compound	space group	functional	remark	E_form [eV atom⁻¹]
AuInSn intermetallic	No. 129	r2SCAN+SOC	-	-0.1
Rb4KH5 (rubidium potassium hydride)	No. 166	LDA	doubtful: it includes the strain energy of another functional's geometry	-0.3